{"compound": "FeCo3Al2", "space_group": "P4/mmm", "method": "r²SCAN", "volume [Å³/atom]": 11}
{"compound": "Rh2CuGe", "space_group": "P4/mmm", "method": "r²SCAN", "computed bandgap [eV]": 0.0}
{"compound": "ScZn3AlO6", "space_group": "R3m", "method": "GW (G₀W₀@PBEsol)", "computed Eg^dir [eV]": 3.922}
{"compound": "2H delafossite YCuO2", "system": "+2.4% shear strain between [11-20] and [1-100]", "method": "r²SCAN", "static k value": 10}
{"compound": "ordered In0.5Ga0.5As0.75Sb0.25", "space_group": "P3m1", "system": "+1.6% uniaxial strain along [1-100], other dimensions held", "method": "r²SCAN", "remark": "without LO-TO splitting", "highest optical phonon frequency at Γ [cm-1]": 248}
{"compound": "Mg2SiGeAs4", "space_group": "I-4", "method": "GGA-PBEsol", "bulk modulus [GPa]": 59}
{"compound": "ordered AlAs0.2Sb0.8", "space_group": "Imm2", "method": "GGA-PBEsol", "remark": "doubtful", "one-third of the trace of the high-frequency dielectric tensor": 11.76, "average κL at room temperature [W/m·K]": 25.07, "isotopically pure lattice thermal conductivity κ_pure at room temperature, averaged over x, y and z [W/m·K]": 25.41, "mean long-wavelength refractive index": 3.429}
{"compound": "BaPdO3", "space_group": "P63mc", "system": "+2.4% uniaxial strain along [11-20]", "method": "r²SCAN", "cell parameter a [Å]": 5.721, "length of lattice vector c [Å]": 5.316, "density [g cm⁻³]": 6.332, "mean nearest-neighbour distance [Å]": 2.157, "shortest bond length from O to its first coordination sphere [Å]": 2.008, "distance from oxygen to the furthest atom in its first coordination sphere [Å]": 2.023}
{"compound": "IrAg2Co3", "space_group": "P2/m", "method": "r²SCAN", "Co-site bond distance averaged over the first neighbor shell [Å]": 2.647}
{"compound": "Ca2ZnAuN", "space_group": "P4/mmm", "method": "GGA-PBEsol", "basal-plane ρλ [10⁻¹⁶ Ω m²]": 13.42, "ρλ figure of merit for c-axis transport [10⁻¹⁶ Ω m²]": 9.804, "ν_VRH": 0.270, "isotropic aggregate VP [km s⁻¹]": 4.398, "polycrystalline shear wave velocity [km s⁻¹]": 2.470, "elastic-constant Debye temperature TD [K]": 309.8}
{"compound": "C15 TaV2", "method": "PBEsol+DMFT", "largest persistent d-electron local moment in the paramagnet [Bohr magnetons]": 0.234, "largest instantaneous d-shell moment m_inst [Bohr magnetons]": 1.871, "quasi-particle mass in units of the bare band mass": 1.166}
{"compound": "Ru2CuAg", "space_group": "Pmmm", "system": "on the lattice of Ru2IrAg", "method": "optB88-vdW", "average DOS within approximately ±0.2 eV of the Fermi level [states/eV per atom]": 1.578, "mean magnitude of the group velocity on the Fermi surface [10⁵ m/s]": 2.461}